Computed values

Crystal  Space group  Case  Functional  Remark  Result
wurtzite GaN  P63mc  Ca–Mg complex (Ca_Ga–Mg_Ga), charge 0, spin 1, about C1 symmetry, nucleus: Ga with 4 N at 1.92 to 1.95 Å, 1.93 Å from the atom with the most spin  r²SCAN on HSE06 geometries  the sign means little, as η is near 1  nuclear quadrupole coupling constant (NQCC) of gallium-69 -9.60 MHz
beta-Ga2O3  C2/m  vanadium on the Ga site, charge +1, spin 1/2, on the Ga site with 6 O at a mean 2.00 Å, about Cs symmetry, nucleus: Ga with 4 O at 1.83 to 1.88 Å, 3.47 Å from the atom with the most spin, mean of 2 alike  r²SCAN on HSE06 geometries  -  nuclear quadrupole coupling constant (NQCC) of gallium-69 17.3 MHz; N↑ − N↓ in the atom's Voronoi cell 0.000 electrons